DFT results

LDA predicts that a (001) slab of In₂Sr₃P₄ (space group Pnnm) (8.6 Å film) has an ionization energy of 4.2 eV.

rVV10 predicts that a neutral vacant Ti site (VTi) (site 2 of 2) in InTi₃S₆ (space group P-3m1) (30-atom cell) has a density of states within about 0.4 eV of the Fermi level of 0.316 states/eV per atom.

r2SCAN+SOC predicts that a neutral vacant Hf site (VHf) (15-fold site) in Mo₅Hf₅Ge₆ (space group P321) (32-atom cell, from the pure elements) (remark: doubtful: it includes the strain energy of another functional's geometry) has a formation energy of 2.6 eV.

HSE06 gives RbSe (space group P-62m) a formation energy of -1.0 eV/atom.

HSE06 gives a (010) slab of VNbC (space group C2/m) (4.5 Å film) a density of states within about 0.2 eV of the Fermi level of 0.430 states/eV per atom.

PET-OMAD-S (machine-learned potential) gives a neutral N vacancy (site 1 of 2) in Hf2Nb2CN2 (space group Imm2) (35-atom cell, from the pure elements) a formation energy of 3.2 eV.

r2SCAN+rVV10 predicts that Cl substituting for Se (site 1 of 2) in Mo2SeTe3 (space group P1) (1 in 4) has a substitution energy of 0.5 eV.

HSEsol gives a (110) slab of AgPtY₂ (space group P4/mmm) (9.9 Å film) (remark: doubtful) a density of states within about 0.2 eV of the Fermi level of 0.601 states/eV per atom.

r2SCAN+D3(BJ)-ATM predicts that a Si dopant on a P site (SiP) (3-fold site) in Zn₂Cu₂Ca₃P₄ (space group P-3m1) (1 in 12) has a substitution energy of 1.7 eV.

r2SCAN predicts that a substitutional Rh atom (RhBi) in bismuth-I (1 in 32) (remark: doubtful) has a density of states within about 0.4 eV of the Fermi level of 0.251 states/eV per atom.

PBEsol gives Ti₃HfAs₂P₂ (space group P3m1) (remark: without LO-TO splitting) a highest zone-center phonon frequency of 415 cm-1.

PET-OMat-S (machine-learned potential) gives a (100) slab of MnY₂AsO₈ (space group I-4m2) (10.6 Å film) a surface energy of 0.5 J/m2.

LDA gives the (101) surface of KTlCl4 (space group I41/a) (12.6 Å film) (remark: doubtful: it includes the strain energy of another functional's geometry) a surface energy of 0.2 J/m2.

r2SCAN predicts that neutral Cr on the vanadium site (Cr_V) (8-fold site) in Fe₃CrV₄ (space group P4/mmm) (32-atom cell) (remark: doubtful) has a mean outward shift of the defect site's first shell of neighbours of 0.035 Å and a largest shift of a host atom of 0.065 Å.

r2SCAN predicts that a thin (0001)-oriented layer of Cu₃Pd₃Cr (about 11 Å thick (on the ordered crystal's own axes)) (remark: not the ground state) has a work function of 4.9 eV.

BEEF-vdW predicts that a Hg dopant on a Zn site (HgZn) in Sn₂Zn (space group Fm-3m) (1 in 8) (remark: doubtful) has a density of states within about 0.4 eV of the Fermi level of 0.380 states/eV per atom.